According to PBEsol+D3, Ba₃SrO₄ (space group Cmmm) has an enthalpy of formation of -2.9 eV per atom.

At the SevenNet-0 (machine-learned potential) level, Sr2LaTaO6 (space group R-3) shows an enthalpy of formation of -3.1 eV per atom.

According to r2SCAN, Mg₃CaO₄ (space group Pmmm) has an enthalpy of formation of -3.0 eV per atom.

According to LDA, Cu₆AuAl (space group P-6m2) (remark: doubtful: it includes the strain energy of another functional's geometry) has an enthalpy of formation of -0.1 eV per atom.

At the HSE06 level, SrZrNi₂ (space group P4/mmm) shows an enthalpy of formation of -0.1 eV per atom.

At the r2SCAN+rVV10 level, ZrNi₂P₂ (space group P-3m1) shows an enthalpy of formation of -1.0 eV per atom.

At the PET-OMat-S (machine-learned potential) level, Tl5P3S3 (space group Pmm2) shows an enthalpy of formation of 0.1 eV per atom.

According to PBEsol, PtAu₃ (space group P4/mmm) has an enthalpy of formation of 0.0 eV per atom.

At the rev-vdW-DF2 level, Ti₃MoCN (space group Imm2) (remark: doubtful: it includes the strain energy of another functional's geometry) shows an enthalpy of formation of -0.9 eV per atom.

At the r2SCAN+rVV10 level, Hf₂CoPdGe₂ (space group P3m1) shows an enthalpy of formation of -0.7 eV per atom.

According to SevenNet-l3i5 (machine-learned potential), MgSnSeO₆ (space group P312) has an enthalpy of formation of -1.3 eV per atom.

At the HSE06+D3(BJ) level, Ga₄BiSb₃ (space group I4mm) shows an enthalpy of formation of 0.0 eV per atom.

According to LDA, La₂PSb (space group P4/mmm) has an enthalpy of formation of -1.3 eV per atom.

According to HSE06, Zr₄PdZn (space group Cmmm) has an enthalpy of formation of -0.4 eV per atom.

At the optB88-vdW level, GaGeSi₆ (space group R3) (remark: doubtful: it includes the strain energy of another functional's geometry) shows an enthalpy of formation of 0.2 eV per atom.

According to mBEEF, MgSiS3 (space group R-3) has an enthalpy of formation of -0.9 eV per atom.